DFT results

Compound & System & Method & Remark & Mean ICOHP per O–Si bond, added O with 2 Si neighbours [eV] & Mean BO(O–Si) by ICOBI, added O bonded to 2 Si \\
\hline
22.4 O/nm² adsorbed on the initially bare 4H-SiC (11$\bar{2}$0) surface & surface unit cell of 1.07 nm² & r2SCAN+rVV10 & a lower structure may exist; a rebuilt layer, which a real surface needn't reach; from a provisional projection & -8.66 & 0.74 \\